Simulation summary

Crystal; Space group; Case; Functional; Remark; Result
reaction Si3H8* → SiH3SiH2* + SiH3* on Si-terminated IrSi(011) (axes b < a < c) precovered with 2.5 CH2CHCH2 per nm²; -; 1.57 nm² cell; RPBE//rev-vdW-DF2; "not checked against measurements; it may split as it lands"; ΔE_r (each adsorbed species calculated separately) -1.69 eV
2H-molybdenum(IV) selenide; P63/mmc; iron-for-molybdenum substitution; hybrid DFT (HSE06); "a charge may not be stable; this method missed its lab check on levels"; E_ZPL (hole capture, initial charge -1) 0.78 eV
perovskite SrTiO3 with 1 Na for Sr and 1 Nb for Ti in 8 formula units; -; one quasi-random cell, stress-free, space group Cm, pseudocubic axes a ≤ b ≤ c; PBEsol on r²SCAN+rVV10 geometries; this method missed its lab check; "a-axis high-frequency permittivity ε_∞ 6.00; ε_∞ along b 6.04; ε_∞ along c 6.04"
ZnSe (F-43m) with N on 1.56% of the Se sites (3.4×10²⁰ cm⁻³); -; periodic array of neutral dopants, at the undoped r2SCAN lattice, no spin-orbit coupling; DFT (r2SCAN); not checked against measurements; "rigid-band E_V − E_F of the undoped host at the same hole density 0.091 eV; density of states at E_F with the host bands unperturbed and E_F shifted to give the same hole concentration 5.7e+21 per eV per cm³"
the reactant complex of the gas-phase ligand exchange TaH(CH3)2Cl2 + AlH3 → TaH2(CH3)Cl2 + AlH2(CH3); -; singlet; ωB97X-D3(BJ); -; "r_Ta–C (bond cleaved in the reaction) 2.16 angstrom; Ta–C Mayer BO (bond cleaved in the reaction) 1.11; r_Al–H (bond cleaved in the reaction) 1.69 angstrom; Al–H Mayer BO (bond cleaved in the reaction) 0.45; distance between the Ta and H atoms that become bonded in the reaction 1.94 angstrom; Mayer bond order of the Ta–H bond formed in the reaction 0.47"
silicon carbodiimide nitride; Aea2; interstitial nickel; G0W0 from r²SCAN + r²SCAN relaxation energies; "a lower state may be missing; less sure for a partly filled d or f shell; the host's gap may be too narrow; not converged with the cell's size; not checked against measurements"; trap level E_t − E_v (+1/0) 3.65 eV
ferroelectric orthorhombic hafnium(IV) oxide; -; indium-for-hafnium substitution, charge 0, spin 1/2, about C1 symmetry; r²SCAN on HSE06 geometries; "a lower, rearranged state exists; the electron may be partly the host's own"; "spin population summed over all Hf atoms -0.04 electrons; spin population summed over all In atoms 0.00 electrons; spin population summed over all O atoms 1.04 electrons"
reaction ZrBr* + H* → Zr* + HBr* on Al-terminated D023-ZrAl3(110); -; -; rev-vdW-DF2; -; "Zr-Br separation at the saddle point for the dissociating bond 4.97 angstrom; d_TS(Br-H), forming bond 1.48 angstrom; rigid-slab imaginary frequency at the first-order saddle point, given as a positive number 24 cm-1; net Bader charge of the adsorbate at the transition state 0.46 e; ZPE correction to E_a,fwd -0.02 eV"
amorphous InZnO_x (In/Zn = 2/1); -; "In atom (bonded to 5 O; to 6 O without the defect; 2.44 Å from the defect) at an O vacancy holding two H (charge 0; as two H on metals; the missing O was bonded to 3 In and 1 Zn; nearest metals In at 2.0 Å, In at 2.1 Å, In at 2.4 Å, Zn at 2.7 Å and In at 3.3 Å)"; DFT (r2SCAN); "not checked against measurements; a learned potential made the glass; with the core hole its sign may differ"; "initial-state contribution to the In 1s binding energy shift from the average over In atoms in the defect-free film -0.08 eV; initial-state chemical shift of the In 1s XPS binding energy from the same atom's defect-free value 0.09 eV"
amorphous InGaO_x (In/Ga = 1/2); -; "Ga atom (bonded to 4 O; 3.13 Å from the defect) at an O vacancy holding two H (charge +2; as one H on metal and a hydroxyl; the missing O was bonded to 3 Ga; nearest metals Ga at 1.8 Å, Ga at 2.3 Å, Ga at 2.7 Å, Ga at 3.0 Å and Ga at 3.0 Å)"; DFT (r2SCAN); "not checked against measurements; a learned potential made the glass; without the cell's charged background, about 0.2 eV higher per unit of positive charge; with the core hole its sign may differ"; "initial-state contribution to the Ga 1s binding energy shift from the average over Ga atoms in the defect-free film 0.28 eV; initial-state chemical shift of the Ga 1s XPS binding energy from the same atom's defect-free value 0.03 eV"
silicon monovacancy near the interface of Si3N4 with the (001) face of silicon; -; 9.3 Å into the Si from interface 1, at a site bonded to 4 Si; TASK; "one site in one model; a nearby site is lower; a lower state of another sort isn't counted; the defect moves or rebonds away from this site; the same calculation in HSE06 missed its lab check"; Hubbard U of the defect level, U_eff, with q = 0 as the middle charge state 0.46 eV
hafnon (hafnium(IV) silicate); -; complex formed by a lanthanum-for-hafnium substitution and a fluorine-for-oxygen substitution, charge -1, spin 1/2, about Cs symmetry, nucleus: Si with 4 O at 1.64 to 1.68 Å, 2.87 Å from the atom with the most spin; DD-PBE0 on HSE06 geometries; this charge is never the stable one; net spin within the atom's Voronoi cell 0.123 electrons